Simulation summary

α-quartz silica (space group #154), selenium incorporated on the oxygen sublattice, net spin 1 μB at charge -1 and 0 μB at charge -2, in a metastable form at charge -2 by r2SCAN meta-GGA (remark: one charge is never the lowest (negative U); it has rearranged away from the named sites; one charge would lose its carrier to a band; from an extrapolated curve; such values missed their lab check) → relaxation energy (charge -2, from the geometry of charge -1) 1.62 eV
m-hafnia, hydrogen interstitial defect paired with a hydrogen interstitial defect, net spin 0 μB at charge +2 and 1 μB at charge +1 by DD-r²SCAN (remark: one charge is never the lowest (negative U); the pair isn't bound at some charges; such values missed their lab check) → relaxation energy (charge +2, from the geometry of charge +1) 1.09 eV, Huang Rhys factor (charge +2, from the geometry of charge +1) 27, effective phonon energy (charge +2, along the +2/+1 configuration coordinate) 34 meV, effective phonon energy (charge +1, along the +2/+1 configuration coordinate) 30 meV
alpha-gallium nitride, arsenic incorporated on the nitrogen sublattice, net spin 1 μB at charge +1 and 0 μB at charge 0 by DD-r²SCAN (remark: such values missed their lab check) → relaxation energy (charge +1, from the geometry of charge 0) 0.41 eV, Huang Rhys factor (charge +1, from the geometry of charge 0) 9.2, effective phonon energy (charge +1, along the +1/0 configuration coordinate) 34 meV, relaxation energy (charge 0, from the geometry of charge +1) 0.50 eV, Huang Rhys factor (charge 0, from the geometry of charge +1) 10, effective phonon energy (charge 0, along the +1/0 configuration coordinate) 40 meV
beta-silicon nitride, antisite nitrogen on the silicon sublattice, net spin 1 μB at charge +2 and 0 μB at charge +1 by r2SCAN meta-GGA (remark: a lower electronic state was found; one charge would lose its carrier to a band; such values missed their lab check) → relaxation energy (charge +1, from the geometry of charge +2) 1.00 eV
c-silicon, substitutional carbon atom paired with a hydrogen interstitial defect, net spin 1 μB at charge 0 and 0 μB at charge -1 by r2SCAN meta-GGA (remark: one charge would lose its carrier to a band; such values missed their lab check) → relaxation energy (charge 0, from the geometry of charge -1) 0.08 eV, Huang Rhys factor (charge 0, from the geometry of charge -1) 3.2, effective phonon energy (charge 0, along the 0/-1 configuration coordinate) 23 meV, relaxation energy (charge -1, from the geometry of charge 0) 0.05 eV, Huang Rhys factor (charge -1, from the geometry of charge 0) 2.5, effective phonon energy (charge -1, along the 0/-1 configuration coordinate) 20 meV
4H-silicon carbide (space group #186), rhenium incorporated on the silicon sublattice, on the quasi-cubic site of Si, net spin 2 μB at charge +1 and 1 μB at charge 0 by DD-r²SCAN (remark: such values missed their lab check) → relaxation energy (charge +1, from the geometry of charge 0) 0.29 eV, Huang Rhys factor (charge +1, from the geometry of charge 0) 7.1, effective phonon energy (charge +1, along the +1/0 configuration coordinate) 32 meV, relaxation energy (charge 0, from the geometry of charge +1) 0.26 eV, Huang Rhys factor (charge 0, from the geometry of charge +1) 6.5, effective phonon energy (charge 0, along the +1/0 configuration coordinate) 30 meV